Calculated properties

Y2Ni2O7 in Fd-3m by r2SCAN+U, with faces that a learned potential relaxed and DFT didn't → E_form of a 5 nm particle from MLFF-relaxed slabs not re-relaxed in DFT -2.078 eV atom⁻¹
Ni6SiTe2 in I4mm by r2SCAN+rVV10, with faces that a learned potential relaxed and DFT didn't → E_form of a 5 nm particle from MLFF-relaxed slabs not re-relaxed in DFT -0.143 eV atom⁻¹
CdGeK₂O₄ in I4̄2m, face: (0 0 1) by r2SCAN, with faces that a learned potential relaxed and DFT didn't → E_form of a 5 nm particle from MLFF-relaxed slabs not re-relaxed in DFT -1.577 eV atom⁻¹
SSe₂ in C2 by r2SCAN, with faces that a learned potential relaxed and DFT didn't → E_form of a 5 nm particle from MLFF-relaxed slabs not re-relaxed in DFT 0.091 eV atom⁻¹
Hg17Te2 in P-3m1 by r2SCAN+rVV10, with faces that a learned potential relaxed and DFT didn't → E_form of a 5 nm particle from MLFF-relaxed slabs not re-relaxed in DFT 0.090 eV atom⁻¹
C₃Sb₂Ta₄ in P3̄m1 by r2SCAN+rVV10, with faces that a learned potential relaxed and DFT didn't → E_form of a 5 nm particle from MLFF-relaxed slabs not re-relaxed in DFT -0.383 eV atom⁻¹
Pt4HgCdB2 in I-42m, face: (0 0 1) by PBEsol, with faces that a learned potential relaxed and DFT didn't → E_form of a 5 nm particle from MLFF-relaxed slabs not re-relaxed in DFT 0.025 eV atom⁻¹